A neutral Cd-on-Te antisite ($\mathrm{Cd_{Te}}$) (site 4 of 7) in Pb$_{3}$CdSn$_{3}$Te$_{7}$ [P1] (vs. pure elements, 28 atoms/cell) was studied in PET-MAD-S 1.6 (machine-learned potential), where its defect formation energy equals 1.84 eV.

Within PBEsol, YSnSi [Fdd2] is found to have a density of 5.577 g/cm³, a mean distance to the nearest neighbour of 2.760 Å, a mean distance from Si to its 3 nearest neighbours of 2.679 Å and a mean distance from Sn to its 3 nearest neighbours of 2.679 Å.

Within PBEsol, substitutional Na on the Sn site ($\mathrm{Na_{Sn}}$) in Cu3Au-type Ni$_{3}$Sn (1/8 substitution) is found to have a lattice constant a of 3.675 Å, a mean distance from the doped site to its 12 nearest neighbours of 2.621 Å and a change in volume per atom of -0.188 %.

Within mBEEF, the (100) surface of Na3Tl2Br5 [C2/m] (6.3 Å film) (remark: doubtful: it includes the strain energy of another functional's geometry) is found to have a surface energy of 0.23 J/m2.